Calculated properties

When SnMn3C (Pm-3m) is measured, the saturation moment per atom is 0.42 μB (perovskite, ferromagnetic, per Mn atom).
Q: What does PBEsol give for cubic SnMn₃C (Pm3̄m, no. 221)?
A: The magnetic moment is 0.6 μB/atom.

Task: estimate the PBEsol result for perovskite FeTiO₃ (remark: not the ground state).
Answer: magnetic moment 0.8 μB/atom

Q: What does PBEsol give for hexagonal FeTa₃S₆ (P6₃22, no. 182)?
A: The magnetic moment is 0.1 μB/atom.

Task: estimate the LDA result for MnFePd6 (P4/mmm).
Answer: magnetic moment 1.1 μB/atom

Experiment gives MnPd2Sb (L2_1 Heusler, Fm-3m) a saturation moment per atom of 1.1 μB.
Task: estimate the PW91 result for MnPd2Sb (P4/mmm) (spins alternating (100) planes).
Answer: magnetic moment 0.0 μB/atom

Task: estimate the PBE result for tetragonal RuHfCaSrO₆ (I4̄, no. 82).
Answer: magnetic moment 0.2 μB/atom

Measurements on unstrained CoFe3 (phase not stated) find a saturation moment per atom of 2.5 μB (approximate peak value of Fe-Co alloys near this composition).
Task: estimate the LDA result for orthorhombic CoFe₃ (Cmmm, no. 65) (uniaxial strain ε = +1.5% along [010]).
Answer: magnetic moment 2.3 μB/atom

Q: What does PBE+U give for trigonal SnReSrBaO₆ (P3m1, no. 156) (at the lattice parameters of BaSrMnSnO₆)?
A: The magnetic moment is 0.3 μB/atom.

Q: What does PBE+U give for monoclinic Mn₂K₂Cs₄O₇ (P2₁/c, no. 14)?
A: The magnetic moment is 0.4 μB/atom.

Task: estimate the PBE result for TiRuAl2 (Fm-3m) (at 4.5 GPa) (remark: doubtful).
Answer: magnetic moment 0.1 μB/atom

As measured, FeF2 (amorphous) has a saturation moment per atom of 1.3 μB (film, approximate; saturated at high field, below 21 K, magnetization).
Q: What does revPBE give for rutile FeF₂ (P4₂/mnm, no. 136) (uniaxial strain ε = +1% along [001]) (remark: doubtful)?
A: The magnetic moment is 1.3 μB/atom.

Q: What does LDA give for monoclinic CrMo₂NbN₄ (P2/m, no. 10) (+3% (100) biaxial strain)?
A: The magnetic moment is 0.0 μB/atom.

Q: What does PBE give for cubic AlCd₂Mn (Fm3̄m, no. 225)?
A: The magnetic moment is 0.9 μB/atom.

Q: What does PBEsol give for monoclinic VCo₂Li₃O₆ (C2/m, no. 12) (uniaxial strain ε = -2% along [010])?
A: The magnetic moment is 0.2 μB/atom.

Task: estimate the LDA result for Ni2P2S3Se3 (R3).
Answer: magnetic moment 0.0 μB/atom

Task: estimate the PBEsol result for hexagonal CoAg (P6̄m2, no. 187).
Answer: magnetic moment 0.9 μB/atom